Computed values

compound & space group & functional & result \\
\hline
fluorite-type ScH2 & Fm-3m & PBEsol & logarithmic mean energy of the phonons that couple 42.5 meV; product of λ and the phonons' mean square energy 1391 meV² \\
SbPo & Fm-3m, no. 225 & PBEsol & logarithmic mean energy of the phonons that couple 7.9 meV; London penetration depth without defects 24 nm; coherence length without defects 412 nm; spread of the superconducting gap over the Fermi surface 42 %; product of λ and the phonons' mean square energy 62 meV² \\
β-Ti3Au & - & PBEsol & logarithmic mean energy of the phonons that couple 22.0 meV; London penetration depth without defects 66 nm; coherence length without defects 1002 nm; product of λ and the phonons' mean square energy 227 meV² \\
ZrGeSb & P4/nmm & PBEsol & logarithmic mean energy of the phonons that couple 17.6 meV; product of λ and the phonons' mean square energy 118 meV² \\
LiPtH2 & P4/mmm, no. 123 & PBEsol & logarithmic mean energy of the phonons that couple 46.4 meV; London penetration depth without defects 31 nm; coherence length without defects 240 nm; spread of the superconducting gap over the Fermi surface 98 %; product of λ and the phonons' mean square energy 3339 meV² \\
Li2BC & R3m, no. 160 & PBEsol & logarithmic mean energy of the phonons that couple 50.4 meV; product of λ and the phonons' mean square energy 1236 meV² \\
MgTlIn2 & P4/mmm, no. 123 & PBEsol & logarithmic mean energy of the phonons that couple 6.4 meV; London penetration depth without defects 30 nm; coherence length without defects 575 nm; spread of the superconducting gap over the Fermi surface 33 %; product of λ and the phonons' mean square energy 58 meV²; depairing current density without defects 20 MA/cm² \\
BaSrGa2 & Amm2 & PBEsol & logarithmic mean energy of the phonons that couple 7.3 meV; London penetration depth without defects 111 nm; coherence length without defects 25 nm; spread of the superconducting gap over the Fermi surface 30 %; product of λ and the phonons' mean square energy 91 meV² \\
MoReAl2Ge2 & P4mm & PBEsol & logarithmic mean energy of the phonons that couple 20.3 meV; product of λ and the phonons' mean square energy 125 meV² \\
NaAlGe & P4/nmm, no. 129 & PBEsol & logarithmic mean energy of the phonons that couple 12.8 meV; London penetration depth without defects 122 nm; coherence length without defects 2329 nm; product of λ and the phonons' mean square energy 124 meV² \\
Zr4PdP & P4/mcc, no. 124 & PBEsol & logarithmic mean energy of the phonons that couple 14.5 meV; London penetration depth without defects 85 nm; coherence length without defects 174 nm; spread of the superconducting gap over the Fermi surface 34 %; product of λ and the phonons' mean square energy 154 meV² \\
LaH & Fm-3m, no. 225 & PBEsol & logarithmic mean energy of the phonons that couple 14.8 meV; product of λ and the phonons' mean square energy 202 meV² \\